DFT results

KCuC2 (P4/mmm) was studied in SG4, where its electron effective mass equals 0.54 electron masses.